{"formula": "Pd on Mo's site in free-standing monolayer 2H-MoS2", "xc": "hybrid DFT (HSE06)", "remark": "such sites, shapes and spins missed their lab check", "Bader charge of the Pd atom in charge state -2 [e]": 0.35}
{"formula": "diamond cubic Si", "sg": "Fd-3m", "case": "interstitial Pd", "xc": "DFT (r2SCAN)", "remark": "may be far off, from a poor partition", "palladium Bader net charge at a total defect charge of 0 [e]": -0.42}
{"formula": "polar orthorhombic ZrO2", "case": "Pd(Zr) center", "xc": "DFT (r2SCAN)", "remark": "this charge state isn't settled", "palladium Bader net charge at a total defect charge of +2 [e]": 1.47, "palladium Bader net charge at a total defect charge of -2 [e]": 0.94}
{"formula": "2H-WS2", "sg": "P63/mmc", "case": "Pd on W's site", "xc": "r2SCAN+rVV10", "palladium Bader net charge at a total defect charge of +1 [e]": 0.34, "palladium Bader net charge at a total defect charge of -1 [e]": 0.34, "palladium Bader net charge at a total defect charge of -2 [e]": 0.33}